Calculated properties

| formula | symmetry | case | method | remark | result |
|---|---|---|---|---|---|
| wurtzite AlN with In on 4.17% of the cation sites and Y on 4.17% of the cation sites | - | stress-free, one quasi-random Al44In2Y2N48 cell | hybrid DFT (HSE06) | the same calculation in r2SCAN+rVV10 missed its lab check | thickness coupling coefficient kt² 7.7 % |
| electron-impact ion-pair formation from gas-phase CoOBr giving CoO⁺ and Br⁻ | - | - | PBE0-D3(BJ)//ωB97X-D3(BJ) | not checked against measurements | thermodynamic threshold energy at 0 K 8.89 eV |
| gaseous IrH2 | - | name: iridium dihydride | ωB97X-D3(BJ) | - | harmonic frequency 1 of 3 (lowest to highest) 705 cm-1; harmonic frequency 2 of 3 (lowest to highest) 2372 cm-1; harmonic frequency 3 of 3 (lowest to highest) 2416 cm-1 |
| diamond cubic Si | - | Bᵢ, with the pure elements as reservoirs | rev-vdW-DF2 with HSE06 band edges | a lower state may be missing; the guest may have taken a host atom's site; not checked against measurements | energy of defect formation with the Fermi level at the gap centre 3.18 eV; ground-state defect charge for EF − EV = Eg/2 1 e |
| polar orthorhombic (Pca21) ZrO2 with Co on 9.38% of the cation sites and compensating vacancies on 4.69% of the O sites | - | stress-free, one quasi-random Zr29Co3O61 cell | r²SCAN+rVV10 | - | average dynamical charge of Co, Born (transverse) 2.25 e; average dynamical charge of Zr, Born (transverse) 5.30 e; average dynamical charge of O, Born (transverse) -2.63 e |
| Zr at the coincidence interface of Cu(111) with Ti-terminated TiN(111) | - | one solute atom per 0.66 nm², matched at 4:3 surface cells, rotated by 30°, TiN strained by -2.4% and -2.4% | RPBE | not checked against measurements; an idealized interface, with no sites tried inside the TiN | minimum segregation energy over all sites, relative to a substitutional site in bulk Cu (negative if bound) -0.22 eV |
| Li₂CuSn | F4̄3m | r2SCAN structure | PBEsol + Boltzmann transport with a constant mean free path | the same calculation in r2SCAN missed its lab check | apparent Hall density at T = 295 K based on the magnitude of the average RH 2.95 ×10²² cm⁻³; Hall-effect mobility at 295 K per nm of carrier mean free path 1.90 cm²/Vs |
| calcium and zirconium co-doped GaN, hexagonal BN-like polymorph with planarity enforced, 12.5% and 12.5% of cation sites respectively | - | stress-free, one quasi-random Ga36Ca6Zr6N48 cell | r²SCAN+rVV10 | - | ECN of N 3.6; mean bond distance of N to its bonded neighbours 2.010 Å |
| V_O–H complex near the a-Al₂O₃/a-InGaZn₄O₇ interface | - | 0.1 Å into the amorphous Al2O3 from interface 1 | DFT (r2SCAN) | one site in one model; a nearby site is lower; a lower state of another sort isn't counted; a lower structure may be missing; not checked against measurements | Eb(H) referenced to H interstitial 4.5 Å inside a-Al₂O₃, bound > 0, EF = EC of a-InGaZn₄O₇ -0.58 eV |
| InGaZnO₄ | P2/m | nearest-neighbor Fᵢ–Mg_Zn pair, Ga and Zn ordered in rows, charge -1, atom: Mg with 1 F at 1.91 Å and 5 O at 2.01 to 2.21 Å, part of the defect | DFT (r2SCAN) | - | Mg Bader charge q (ground state) 1.69 e |
| electron-impact ion-pair formation from gas-phase AsO₂Cl giving AsOCl⁺ and O⁻ | - | - | r²SCAN-D4//ωB97X-D3(BJ) | not checked against measurements | thermodynamic threshold energy at 0 K 12.07 eV |
| bilayer of H-MoSTe (Te-Mo-S from the bottom) on WSe2 sliding from AbA BaB to AbA CbC stacking | - | sites lettered from the bottom, anions in capitals, strained to a common lattice | rev-vdW-DF2 | not checked against measurements | lattice parameter 3.319 Å; change in the electrostatic potential discontinuity, top-side minus bottom-side vacuum 30.3 mV; 2D ferroelectric polarization (half the magnitude of the out-of-plane dipole change per area on switching) 0.134 pC/m |
| product complex of the gas-phase reaction Si(CH3)3(N(CH3)2) + HOSiH2OSiH2OH → Si(CH3)3(OSiH2OSiH2OH) + HN(CH3)2 | - | singlet; second reactant: a molecular model of a pair of neighbouring silanols; surface modeled: silica | r²SCAN-D4//ωB97X-D3(BJ) | not checked against measurements | enthalpy minus the summed enthalpies of the isolated reactants, all at 298 K -129.3 kJ/mol |
| cymene adsorbed on Ru(10-15) | - | cymene: p-cymene | rev-vdW-DF2 | - | ΔZPE of adsorption -0.06 eV; net QTAIM charge on the adsorbate -0.24 e; ΔWF on adsorption, 1.69 nm² per adsorbate -0.84 eV; largest harmonic frequency of the adsorbed species 3073 cm-1 |
| single W atom adsorbed on a suspended 2H-WSe₂ monolayer | - | - | rev-vdW-DF2 | - | charge state with the lowest formation energy at midgap EF 0.00 e |
| Ti-doped m-ZrO₂ (P21/c), 6.25 cat% Ti | - | clamped to the polar phase's (111) plane at -1% biaxial strain, in its own lowest orientation, one quasi-random Zr30Ti2O64 cell | r²SCAN+rVV10 | the monoclinic phase is strongly distorted | cell volume normalised by the number of cation sites 34.93 Å^3; average in-plane stress (positive = tensile, negative = compressive) 0.0 GPa |
| the aqueous equilibrium [Co(H2O)6]²⁺ + C2H4NO2⁻ ⇌ [Co(C2H4NO2)(H2O)4]⁺ + 2 H2O | - | ligand, in any protonation state: glycinate | r²SCAN-D4/SMD//B3LYP-D4 with 12 explicit outer waters | the same calculation in ωB97M-V/SMD missed its lab check; the method's mean absolute error on like measurements is 1.9 log units | log10 K_assoc at T = 25 °C 6.7 |
| amorphous In-Ga oxide (In:Ga = 1:2) | - | O atom (bonded to 2 In and 2 Ga; 3.71 Å from the defect) at an O vacancy holding one H (charge -1; as H on metal; the missing O was bonded to 4 In; nearest metals In at 2.0 Å, In at 2.1 Å, In at 2.2 Å, In at 2.8 Å and Ga at 3.3 Å) | DFT (r2SCAN) | not checked against measurements; a learned potential made the glass; metals trap two of the electrons, and in HSE06 such forms are almost never as stable as charge +1; without the cell's charged background, about 0.2 eV higher per unit of positive charge; with the core hole its sign may differ | O 1s BE shift (initial state only) vs. mean O BE of the defect-free film 0.46 eV; O 1s binding energy shift in the initial-state approximation, relative to the same atom without the defect -0.19 eV |
| amorphous SiOCN with 11% H (modelled as Si40O40N18C10H14) | - | reaction Si-N + H2 → Si-H + H-N of one molecule with one Si-N bond, lowest found in a search over such bonds | r²SCAN+rVV10 | this method missed its lab check on reaction energies; the glass is a bond-switching model | reaction energy relative to the gas-phase molecule and the pristine glass (negative = exothermic) -0.27 eV |
| monoclinic HfO₂ | - | Nᵢ, charge +2, C1 symmetry, local vibrational mode: the highest of 2 | DFT (r2SCAN) | its lab check passed, but had no case like this | Δω_harm (¹⁴N → ¹⁵N at the defect N) -23.0 cm-1 |
| Re(0001) with a terrace O density of 8.6 per nm² | - | etch step *ReO + *O → ReO2(g) (the Re is an adatom, and takes O from the terrace), 1.05 nm² cell | RPBE//r²SCAN+rVV10 | not checked against measurements; a structure isn't fully relaxed | surface reaction energy before product desorption 0.42 eV |
| gaseous SeH(vinyl)⁻ | - | doublet, anion of: hydrido(vinyl)selenium | ωB97X-D3(BJ) | the ion is at best metastable | Se partial atomic charge (Hirshfeld) -0.57 e; net Hirshfeld charge on the single-atom hydrogen ligand of the central selenium -0.01 e; sum of Hirshfeld atomic charges over the vinyl group -0.42 e; net Hirshfeld spin population at the Se site 0.41; Hirshfeld spin population of the monatomic H ligand on the central Se 0.01; spin population on the CH=CH2 group (Hirshfeld) 0.58 |
| H interstitial in amorphous In-Ga-O (In:Ga = 1:1) | - | charge +1, as a hydroxyl whose O is bonded to In at 2.18 Å, In at 2.22 Å, In at 2.38 Å, with the next O 2.14 Å from H | DFT (r2SCAN) | a learned potential made the glass; this method's wavenumbers just missed their lab check | O-H stretching vibration wavenumber without anharmonic correction 3499 cm-1; length of the O–H bond 0.980 Å; Bader charge of H 0.61 e |
| diamond-cubic Ge | Fd3̄m | H diffusing interstitially, path: the lowest for long-range travel, charge +1 | DFT (PBEsol) | the same calculation in r2SCAN missed its lab check | minimum eigenvalue of ΔPij = Pij(saddle) − ⟨Pij(ground state)⟩, averaged over orientations, P being the elastic dipole tensor (positive for expansion) -3.0 eV; intermediate principal component of the activation elastic dipole, saddle point minus orientation-averaged ground state (positive if it expands the crystal) -2.5 eV; maximum eigenvalue of the elastic dipole difference P_saddle − ⟨Pgs⟩, with ⟨ ⟩ the average over orientations (positive = expansive) -1.3 eV |